crystal, space group, system, theory, remark, result
Ge, Fd-3m, "periodically ordered alloy containing 1 Mg_Ge per 16 Ge lattice sites, neutral Ge15Mg supercell, space group F-43m, uniaxial tension along [111], all other stress components relaxed", r²SCAN, -, "transverse strain (along [1-10], at 15% tensile strain) -2.6 %; transverse strain (along [1-10], at 17.5% tensile strain) -2.8 %; transverse strain (along [1-10], at 20% tensile strain) -3.0 %"
Cu, Fm-3m, "periodically ordered alloy containing 1 Y_Cu per 16 Cu lattice sites, Cu15Y (neutral, Im-3m), loaded in tension along [110] with the transverse and shear stresses relaxed", r²SCAN, -, "transverse strain (perpendicular to the load and to [001], at 1% tensile strain) 0.1 %; transverse strain (perpendicular to the load and to [001], at 2.5% tensile strain) 0.4 %; transverse strain (perpendicular to the load and to [001], at 3.8% tensile strain) 0.7 %; transverse strain (perpendicular to the load and to [001], at 4.4% tensile strain) 0.8 %; transverse strain (perpendicular to the load and to [001], at 5% tensile strain) 1.0 %; transverse strain (perpendicular to the load and to [001], at 5.8% tensile strain) 1.2 %"
RuSi, Pm-3m, "tensile loading in the [211] direction, uniaxial stress state", r²SCAN, past the first instability in r2SCAN, "transverse strain (perpendicular to the load and to [01-1], at 22.5% tensile strain) -4.3 %; transverse strain (perpendicular to the load and to [01-1], at 25% tensile strain) -4.5 %; transverse strain (perpendicular to the load and to [01-1], at 27.5% tensile strain) -4.8 %"
CuBe, Pm-3m, "tensile loading in the [111] direction, uniaxial stress state", r²SCAN, past the first instability in r2SCAN, "transverse strain (perpendicular to the load and to [1-10], at 12.5% tensile strain) -2.1 %; transverse strain (perpendicular to the load and to [1-10], at 15% tensile strain) -2.5 %; transverse strain (perpendicular to the load and to [1-10], at 17.5% tensile strain) -3.1 %; transverse strain (perpendicular to the load and to [1-10], at 20% tensile strain) -3.5 %; transverse strain (perpendicular to the load and to [1-10], at 22.5% tensile strain) -4.0 %; transverse strain (perpendicular to the load and to [1-10], at 25% tensile strain) -4.5 %"
VC, Fm-3m, "in tension along [111], other stresses relaxed", r²SCAN, "run without spin, though a magnetic state lies lower at the highest stress; past the first instability in r2SCAN", "transverse strain (perpendicular to the load and to [1-10], at 10% tensile strain) -1.9 %; transverse strain (perpendicular to the load and to [1-10], at 12.5% tensile strain) -2.3 %; transverse strain (perpendicular to the load and to [1-10], at 15% tensile strain) -2.7 %; transverse strain (perpendicular to the load and to [1-10], at 17.5% tensile strain) -3.2 %; transverse strain (perpendicular to the load and to [1-10], at 20% tensile strain) -3.7 %; transverse strain (perpendicular to the load and to [1-10], at 22.5% tensile strain) -4.3 %"